DFT results

r²SCAN+rVV10 run on PH3 adsorption on fluorinated monoclinic HfO2(001), bridging F coverage 7.6 nm⁻², not dissociated, surface concentration 0.95E14 cm-2 (remark: one of several forms of this termination; the surface is metastable, as it has a lower form) finished: deformation energy of the surface = 0.16 eV, ΔE_def of the adsorbate = 0.07 eV, interaction energy of the strained adsorbate and surface in the distortion/interaction analysis = -1.10 eV, nonlocal dispersion contribution to the adsorption energy = -0.20 eV, ΔZPE of adsorption = 0.08 eV, maximum harmonic frequency of the adsorbate = 2477 1/cm
r²SCAN+rVV10 run on SiMe3Cl adsorbed on β-Si3N4(0001) with 6.0 F and 6.0 NH per nm², not dissociated, surface concentration 0.67E14 cm-2 finished: deformation energy of the surface = 0.02 eV, ΔE_def of the adsorbate = 0.01 eV, interaction energy of the strained adsorbate and surface in the distortion/interaction analysis = -0.49 eV, nonlocal dispersion contribution to the adsorption energy = -0.29 eV
r²SCAN+rVV10 run on NO adsorption complex on clean Ta(110), not dissociated, surface concentration 0.81E14 cm-2 (remark: at best metastable, as a reacted form is lower in r2SCAN+rVV10) finished: deformation energy of the surface = 0.19 eV, ΔE_def of the adsorbate = 2.22 eV, interaction energy of the strained adsorbate and surface in the distortion/interaction analysis = -7.66 eV, nonlocal dispersion contribution to the adsorption energy = -0.20 eV, ΔZPE of adsorption = 0.03 eV, maximum harmonic frequency of the adsorbate = 852 1/cm
r²SCAN+rVV10 run on SOCl2 adsorbed on Si0.5Ge0.5(100)-(2×1), with one H on each dimer atom, coverage 0.82 per nm², intact (remark: one random arrangement of the alloy; at best metastable, as a reacted form is lower in r2SCAN+rVV10) finished: deformation energy of the surface = 0.01 eV, ΔE_def of the adsorbate = 0.00 eV, interaction energy of the strained adsorbate and surface in the distortion/interaction analysis = -0.37 eV, nonlocal dispersion contribution to the adsorption energy = -0.24 eV, ΔZPE of adsorption = 0.01 eV, maximum harmonic frequency of the adsorbate = 1240 1/cm
r²SCAN+rVV10 run on adsorbed Cl2 on CH3-terminated amorphous SiO2, with 4.1 CH3 per nm² bonded to surface Si, not dissociated, surface concentration 0.69E14 cm-2 (remark: one small patch, and a learned potential made the glass; at best metastable, as a reacted form is lower in r2SCAN+rVV10) finished: deformation energy of the surface = 0.01 eV, ΔE_def of the adsorbate = 0.00 eV, interaction energy of the strained adsorbate and surface in the distortion/interaction analysis = -0.40 eV, nonlocal dispersion contribution to the adsorption energy = -0.22 eV, ΔZPE of adsorption = 0.02 eV, maximum harmonic frequency of the adsorbate = 523 1/cm
r²SCAN+rVV10 run on bis(hexafluoroacetylacetonato)copper adsorbed on bare Cu(111), not dissociated, surface concentration 0.67E14 cm-2 (remark: partly dissociated, with a bond stretched by over 18%) finished: deformation energy of the surface = 0.16 eV, ΔE_def of the adsorbate = 2.66 eV, interaction energy of the strained adsorbate and surface in the distortion/interaction analysis = -4.84 eV, nonlocal dispersion contribution to the adsorption energy = -1.15 eV
r²SCAN+rVV10 run on Si(OEt)4 adsorbed on Si(110), with one H on each top Si atom, not dissociated, surface concentration 0.80E14 cm-2 finished: deformation energy of the surface = 0.01 eV, ΔE_def of the adsorbate = 0.02 eV, interaction energy of the strained adsorbate and surface in the distortion/interaction analysis = -0.61 eV, nonlocal dispersion contribution to the adsorption energy = -0.44 eV
r²SCAN+rVV10 run on aniline adsorbed on fluorinated rutile TiO2(110), with 5.2 terminal F and 5.2 bridging F per nm², not dissociated, surface concentration 0.87E14 cm-2 (remark: the gap nearly closes, so it's sensitive to the cell and method; the surface is metastable, as it has a lower form) finished: deformation energy of the surface = 0.32 eV, ΔE_def of the adsorbate = 0.10 eV, interaction energy of the strained adsorbate and surface in the distortion/interaction analysis = -1.57 eV, nonlocal dispersion contribution to the adsorption energy = -0.39 eV
r²SCAN+rVV10 run on Si(OEt)4 adsorbed on bare NiAl(110), coverage 1.08 per nm², intact (remark: partly dissociated, with a bond stretched by over 18%) finished: deformation energy of the surface = 0.37 eV, ΔE_def of the adsorbate = 5.47 eV, interaction energy of the strained adsorbate and surface in the distortion/interaction analysis = -7.34 eV, nonlocal dispersion contribution to the adsorption energy = -0.95 eV
r²SCAN+rVV10 run on trisilylamine adsorbed on Ge(100)-(2×1), with one H on each dimer atom, not dissociated, surface concentration 0.78E14 cm-2 finished: deformation energy of the surface = 0.00 eV, ΔE_def of the adsorbate = 0.03 eV, interaction energy of the strained adsorbate and surface in the distortion/interaction analysis = -0.47 eV, nonlocal dispersion contribution to the adsorption energy = -0.32 eV
r²SCAN+rVV10 run on Ta(NtBu)(NEt2)3 adsorbed on Ru(0001), with a full layer of H in fcc hollows, not dissociated, surface concentration 0.63E14 cm-2 (remark: at best metastable, as a reacted form is lower in r2SCAN+rVV10) finished: deformation energy of the surface = 0.01 eV, ΔE_def of the adsorbate = 0.06 eV, interaction energy of the strained adsorbate and surface in the distortion/interaction analysis = -1.33 eV, nonlocal dispersion contribution to the adsorption energy = -1.09 eV
r²SCAN+rVV10 run on H2O bound to hydroxylated bixbyite-phase Y2O3(111), areal density of bridging OH 3.1/nm², not dissociated, surface concentration 0.52E14 cm-2 (remark: at best metastable, as a reacted form is lower in r2SCAN+rVV10; a bond of the surface opens) finished: deformation energy of the surface = 0.26 eV, ΔE_def of the adsorbate = 0.10 eV, interaction energy of the strained adsorbate and surface in the distortion/interaction analysis = -1.43 eV, nonlocal dispersion contribution to the adsorption energy = -0.10 eV, ΔZPE of adsorption = 0.09 eV, maximum harmonic frequency of the adsorbate = 3794 1/cm
r²SCAN+rVV10 run on octafluorocyclobutane adsorbed on bare W(110), not dissociated, surface concentration 0.88E14 cm-2 finished: deformation energy of the surface = 0.00 eV, ΔE_def of the adsorbate = 0.01 eV, interaction energy of the strained adsorbate and surface in the distortion/interaction analysis = -0.42 eV, nonlocal dispersion contribution to the adsorption energy = -0.35 eV
r²SCAN+rVV10 run on N2O on a fluorinated β-Ga2O3(010) slab with 2.9 terminal and 8.7 bridging F per square nanometre, not dissociated, surface concentration 0.73E14 cm-2 (remark: the surface is metastable, as it has a lower form) finished: deformation energy of the surface = 0.15 eV, ΔE_def of the adsorbate = 0.02 eV, interaction energy of the strained adsorbate and surface in the distortion/interaction analysis = -0.84 eV, nonlocal dispersion contribution to the adsorption energy = -0.18 eV, ΔZPE of adsorption = 0.04 eV, maximum harmonic frequency of the adsorbate = 2370 1/cm
r²SCAN+rVV10 run on Hf(NMe2)4 adsorbed on diamond(100)-(2×1), with one H on each dimer atom, coverage 0.99 per nm², intact finished: deformation energy of the surface = 0.00 eV, ΔE_def of the adsorbate = 0.06 eV, interaction energy of the strained adsorbate and surface in the distortion/interaction analysis = -0.72 eV, nonlocal dispersion contribution to the adsorption energy = -0.66 eV
r²SCAN+rVV10 run on adsorbed H2S on clean In0.5Ga0.5As(110), not dissociated, surface concentration 0.69E14 cm-2 (remark: the alloy is an ordered stand-in) finished: deformation energy of the surface = 0.15 eV, ΔE_def of the adsorbate = 0.02 eV, interaction energy of the strained adsorbate and surface in the distortion/interaction analysis = -0.99 eV, nonlocal dispersion contribution to the adsorption energy = -0.16 eV, ΔZPE of adsorption = 0.06 eV, maximum harmonic frequency of the adsorbate = 2457 1/cm
r²SCAN+rVV10 run on SO2 adsorption complex on clean Mo(110), not dissociated, surface concentration 0.89E14 cm-2 (remark: at best metastable, as a reacted form is lower in r2SCAN+rVV10) finished: deformation energy of the surface = 0.22 eV, ΔE_def of the adsorbate = 2.67 eV, interaction energy of the strained adsorbate and surface in the distortion/interaction analysis = -6.45 eV, nonlocal dispersion contribution to the adsorption energy = -0.34 eV, ΔZPE of adsorption = 0.01 eV, maximum harmonic frequency of the adsorbate = 611 1/cm
r²SCAN+rVV10 run on pyrrole adsorbed on amorphous Si2N2O with 1.7 NH2, 3.4 OH and 3.4 NH per nm², coverage 0.85 per nm², intact (remark: one small patch, and a learned potential made the glass; the surface is metastable, as it has a lower form) finished: deformation energy of the surface = 0.09 eV, ΔE_def of the adsorbate = 0.02 eV, interaction energy of the strained adsorbate and surface in the distortion/interaction analysis = -0.80 eV, nonlocal dispersion contribution to the adsorption energy = -0.25 eV
r²SCAN+rVV10 run on HNEtMe adsorbed on amorphous Al2O3 with 7.2 OH per nm², not dissociated, surface concentration 0.90E14 cm-2 (remark: one small patch, and a learned potential made the glass; the surface is metastable, as it has a lower form) finished: deformation energy of the surface = 0.60 eV, ΔE_def of the adsorbate = 0.13 eV, interaction energy of the strained adsorbate and surface in the distortion/interaction analysis = -2.23 eV, nonlocal dispersion contribution to the adsorption energy = -0.32 eV
r²SCAN+rVV10 run on SO2 adsorbed on bare TiN(100), coverage 0.86 per nm², intact finished: deformation energy of the surface = 1.35 eV, ΔE_def of the adsorbate = 1.25 eV, interaction energy of the strained adsorbate and surface in the distortion/interaction analysis = -5.59 eV, nonlocal dispersion contribution to the adsorption energy = -0.27 eV, ΔZPE of adsorption = 0.03 eV, maximum harmonic frequency of the adsorbate = 767 1/cm
r²SCAN+rVV10 run on adsorbed HI on clean RuAl(110), not dissociated, surface concentration 1.00E14 cm-2 (remark: at best metastable, as a reacted form is lower in r2SCAN+rVV10) finished: deformation energy of the surface = 0.11 eV, ΔE_def of the adsorbate = 0.04 eV, interaction energy of the strained adsorbate and surface in the distortion/interaction analysis = -1.07 eV, nonlocal dispersion contribution to the adsorption energy = -0.27 eV, ΔZPE of adsorption = 0.03 eV, maximum harmonic frequency of the adsorbate = 1869 1/cm
r²SCAN+rVV10 run on methanol adsorbed on clean GaN(10-10), not dissociated, surface concentration 1.01E14 cm-2 (remark: at best metastable, as a reacted form is lower in r2SCAN+rVV10) finished: deformation energy of the surface = 0.08 eV, ΔE_def of the adsorbate = 0.04 eV, interaction energy of the strained adsorbate and surface in the distortion/interaction analysis = -1.36 eV, nonlocal dispersion contribution to the adsorption energy = -0.20 eV, ΔZPE of adsorption = 0.07 eV, maximum harmonic frequency of the adsorbate = 3649 1/cm
r²SCAN+rVV10 run on atomic F adsorbed on fluorinated monoclinic ZrO2(001), with 7.5 bridging F per nm², at an adsorbate coverage of 0.93 per square nanometre finished: deformation energy of the surface = 1.46 eV, interaction energy of the strained adsorbate and surface in the distortion/interaction analysis = -3.64 eV, nonlocal dispersion contribution to the adsorption energy = -0.09 eV, ΔZPE of adsorption = 0.05 eV, maximum harmonic frequency of the adsorbate = 602 1/cm
r²SCAN+rVV10 run on N2H4 on unpassivated amorphous InGaZnO4, not dissociated, surface concentration 0.86E14 cm-2 (remark: one small patch, and a learned potential made the glass) finished: deformation energy of the surface = 0.47 eV, ΔE_def of the adsorbate = 0.12 eV, interaction energy of the strained adsorbate and surface in the distortion/interaction analysis = -2.76 eV, nonlocal dispersion contribution to the adsorption energy = -0.19 eV, ΔZPE of adsorption = 0.11 eV, maximum harmonic frequency of the adsorbate = 3522 1/cm